Computed values

Q: What does HSE06 give for Au on Ga's site in wurtzite GaN (space group P63mc) (charge 0, spin 1, about Cs symmetry, nucleus: Ga with 4 N at 1.94 to 1.95 Å, 3.24 Å from the atom with the most spin, mean of 2 alike) (remark: the ground state is unsure; the isotropic part lacks core polarization)?
A: The A_iso(⁶⁹Ga) is -26.3 MHz and the axial hyperfine coupling constant b of ⁶⁹Ga (with A∥ = a + 2b) is -0.45 MHz.

Q: What does HSE06 give for a pair made of a Zn dopant on a Ga site and a F dopant on an O site in beta-Ga2O3 (space group No. 12) (charge +1, spin 1/2, on the Ga site with 4 O at a mean 1.84 Å and the O site with 3 Ga at a mean 1.91 Å, about C1 symmetry, nucleus: Ga with 4 O at 1.82 to 1.88 Å, 3.21 Å from the atom with the most spin) (remark: the isotropic part lacks core polarization)?
A: The A_iso(⁶⁹Ga) is -29.9 MHz and the axial hyperfine coupling constant b of ⁶⁹Ga (with A∥ = a + 2b) is 0.59 MHz.